First-principles data

K2Na2OSe (P4mm) (biaxially strained by -1.6% in the (100) plane) was studied in r2SCAN, where its lowest ω_opt(Γ) (< 0 if imaginary) equals -36.28 1/cm, its average high-frequency dielectric constant equals 3.365 and its directionally averaged long-wavelength refractive index equals 1.835.